Calculated properties

Crystal & Symmetry & Functional & Remark & Energy relative to the composition-weighted average of Ca4BiTe2Br and Ca4SbTe2Br in their Cccm forms [meV atom⁻¹] \\
\hline
Ca8BiSbTe4Br2 & C222, No. 21 & BLYP+D3(BJ) & doubtful: it includes the strain energy of another functional's geometry & -0.005 \\